First-principles data

| Formula | Space group | Case | Functional | Remark | Result |
|---|---|---|---|---|---|
| In$_{2}$PAs | P3m1, #156 | - | DFT-r2SCAN | - | min. optical phonon freq. at Γ (imag. as negative) 30.61 cm-1 |
| Mn$_{3}$CaLi$_{2}$O$_{8}$ | R-3m, #166 | - | DFT-PBE | - | volume 12 A^3/atom |
| Hf3S4Se2 | - | sheet, +1% uniaxial strain in its plane, at right angles to a shortest lattice vector | PBE0@PBE | - | conduction band minimum below the vacuum level 4.3 eV |
| Ti$_{2}$ZrHfS$_{8}$ | P3m1, #156 | ε$_{biax}$ = +4.5% in the (0001) plane | DFT (LDA) | - | computed band gap 0.0 eV |
| Hf3NbO8 | Pmm2 | -2.25% uniaxial strain along [001], other dimensions held | optB88-vdW | doubtful | electronic DOS in a window of about ±0.4 eV centered on the Fermi energy 0.307 states/eV per atom |
| SnTiSi$_{2}$O$_{8}$ | C2, #5 | lattice parameters set to SnSi$_{2}$GeO$_{8}$ values | DFT-r2SCAN | - | electron band mass 0.83 m_0 |
| L10 iron platinum | P4/mmm, #123 | - | LAK | - | computed band gap 0.0 eV |
| Al$_{2}$CuRu | Cmmm, #65 | - | DFT (LDA) | without LO-TO splitting | maximum zone-center phonon frequency (no LO-TO splitting) 414 cm-1 |